{"formula": "tetragonal ordered AlP₀.₅As₀.₅", "sg": "P4̄m2, No. 115", "xc": "r²SCAN", "cell volume per atom [Å³/atom]": 21.6}
{"formula": "Na4Br3Cl", "sg": "Pm-3m", "case": "at 1.5 GPa", "xc": "PBEsol", "me* [mₑ]": 0.32}
{"formula": "cubic OV", "case": "ε_biax = -3% in the (110) plane", "xc": "MACE-MPA-0 (machine-learned potential)", "strain energy [meV atom⁻¹]": 15.48, "average in-plane stress (σxx + σyy)/2 (tensile > 0) [GPa]": -8.047}
{"formula": "rhombohedral AlO₃Sc", "sg": "R3c, No. 161", "xc": "revPBE", "remark": "doubtful: it includes the strain energy of another functional's geometry", "formation enthalpy [eV atom⁻¹]": -3.01}
{"formula": "Ni2SeO", "sg": "P4/mmm", "case": "at 5 GPa", "xc": "WC", "density of states within about 0.2 eV of the Fermi energy [states/eV per atom]": 0.860, "Fermi-surface average of vF [10⁵ m/s]": 4.587, "electron spin polarization in an energy window around EF [%]": -5.23, "maximum site-projected spin moment [Bohr magnetons]": 0.405}
{"formula": "orthorhombic BiInO₃", "sg": "Pnma, No. 62", "case": "ε_biax = +3% in the (001) plane, all other strains zero", "xc": "PBE", "theoretical minimum direct band gap [eV]": 2.163}
{"formula": "wurtzite BN", "case": "uniaxial strain ε = -1% along [11̄00]", "xc": "LDA", "strain energy [meV atom⁻¹]": 1.820, "σ_uniaxial (tensile > 0) [GPa]": -9.744}
{"formula": "trigonal C₂Mo₃N₂Zr", "sg": "P3̄m1, No. 164", "case": "ε_biax = +1% in the (112̄0) plane", "xc": "PET-OMAD-S (machine-learned potential)", "strain energy [meV atom⁻¹]": 4.068, "average in-plane stress (σxx + σyy)/2 (tensile > 0) [GPa]": 5.850}